Computed values

We ran r²SCAN on Cs7Au5H2 (Immm) and found that its density of states at the Fermi level is 0.47 per eV per atom.

When Heusler DyPd₂Sn is calculated with r²SCAN, the density of states at the Fermi level is 0.46 per eV per atom.

When LuPdCuCd (F4̄3m, #216) is calculated with r²SCAN, the density of states at the Fermi level is 0.47 per eV per atom.

When SrYAu₂Ga₄ (Amm2, #38) is calculated with r²SCAN, the density of states at the Fermi level is 0.22 per eV per atom.

When LaZr₂Si₄ (Immm, #71) is calculated with r²SCAN, the density of states at the Fermi level is 0.39 per eV per atom.

We ran r²SCAN on Sc8MgZr2 (C2/m) and found that its density of states at the Fermi level is 1.10 per eV per atom.

When Hf2Pd4In3 (P-3m1) is calculated with r²SCAN, the density of states at the Fermi level is 0.49 per eV per atom.

When La₂Pd₄Zn₃Ge (P4̄m2, #115) is calculated with r²SCAN, the density of states at the Fermi level is 0.49 per eV per atom.

When Fr8AmO6 (R-3) is calculated with r2SCAN+rVV10, the density of states at the Fermi level is 0.092 per eV per atom.

We ran r²SCAN on LaRu₂P (Cmcm, #63) and found that its density of states at the Fermi level is 0.45 per eV per atom.

When Sr₃CaZn (C2/m, #12) is calculated with r²SCAN, the density of states at the Fermi level is 0.80 per eV per atom.

When Rh3IrB3 (R-3) is calculated with r²SCAN, the density of states at the Fermi level is 0.44 per eV per atom.

When Cu₁₃MoSi₃S₁₆ (P4̄3n, #218) is calculated with r²SCAN, the density of states at the Fermi level is 0.37 per eV per atom.

We ran r²SCAN on BaSr₂Ge₄ (Immm, #71) and found that its density of states at the Fermi level is 0.41 per eV per atom.

When Mg₃InGa₄ (Pmma, #51) is calculated with r²SCAN, the density of states at the Fermi level is 0.38 per eV per atom.

When TaCu2Zn (P4mm) is calculated with r²SCAN, the density of states at the Fermi level is 0.49 per eV per atom.

We ran r²SCAN on Co₈Ge (I4/mmm, #139) and found that its density of states at the Fermi level is 0.63 per eV per atom.

When CaCe2RhPt2Pb3 (Amm2) is calculated with r²SCAN, the density of states at the Fermi level is 0.83 per eV per atom.

When Sc2Si (P-62m) is calculated with r²SCAN, the density of states at the Fermi level is 0.50 per eV per atom.

We ran r²SCAN on Co₄Al (I4/m, #87) and found that its density of states at the Fermi level is 0.63 per eV per atom.

When ordered Ti₃Ga₀.₇₅Al₀.₂₅ (P4/mmm, #123) is calculated with r²SCAN, the density of states at the Fermi level is 0.87 per eV per atom.

When CaLa₂Ru₆P₆ (Immm, #71) is calculated with r²SCAN, the density of states at the Fermi level is 0.42 per eV per atom.

When Ag₂V₃TeS₆ (Amm2, #38) is calculated with r²SCAN, the density of states at the Fermi level is 0.36 per eV per atom.

We ran r²SCAN on MgTi2CoIr2Al2 (P-4m2) and found that its density of states at the Fermi level is 0.42 per eV per atom.

When MgPd₅Cu₂ (I4/mmm, #139) is calculated with r²SCAN, the density of states at the Fermi level is 0.63 per eV per atom.

When Sc3Os2Al (P4/mmm) is calculated with r²SCAN, the density of states at the Fermi level is 0.45 per eV per atom.

When NaBaFe₄As₄ (Cmmm, #65) is calculated with r²SCAN, the density of states at the Fermi level is 0.44 per eV per atom.

We ran r²SCAN on ThBe₁₃ (Fm3̄c, #226) and found that its density of states at the Fermi level is 0.17 per eV per atom.

We ran r²SCAN on Sr₃Au₂Sn₇ (P2/m, #10) and found that its density of states at the Fermi level is 0.32 per eV per atom.

We ran r2SCAN+rVV10 on Ca₆P₃F (Cmc2₁, #36) and found that its density of states at the Fermi level is 0.34 per eV per atom.

When GdTl₃ (Pm3̄m, #221) is calculated with r²SCAN, the density of states at the Fermi level is 0.52 per eV per atom.

When ZrMo₃ (P4/mmm, #123) is calculated with r²SCAN, the density of states at the Fermi level is 0.72 per eV per atom.